| Formula | Symmetry | Theory | Volume [Å³/atom] |
|---|---|---|---|
| monoclinic intermetallic Pd$_{8}$Sn$_{3}$Pb | Pm | DFT-PBEsol | 16.7 |
| tetragonal lutetium niobium vanadium oxide Lu$_{2}$NbVO$_{8}$ | I$\bar{4}$m2 | hybrid DFT (HSE06) | 13.5 |